First-principles data

r²SCAN gives orthorhombic Ga5 Mg3 Zn6 in Pmmn an E_f of -0.07 eV per atom. r2SCAN+rVV10 gives C6H4CrErNO6 in P212121 a Bader partial charge averaged over N sites of -1.33 e, a Bader partial charge averaged over H sites of 0.10 e, a Bader partial charge averaged over Er sites of 2.29 e, a Bader partial charge averaged over Cr sites of 2.20 e, a Bader partial charge averaged over C sites of 0.46 e and a Bader partial charge averaged over O sites of -1.06 e. r²SCAN gives Y16Se16F15 in Pm a ⟨V_Bader⟩(Y) of 14.6 Å3, a ⟨V_Bader⟩(Se) of 36.8 Å3 and a ⟨V_Bader⟩(F) of 13.8 Å3. r²SCAN gives orthorhombic In1 S1 in Pnnm a bulk modulus B_0 of 27 GPa.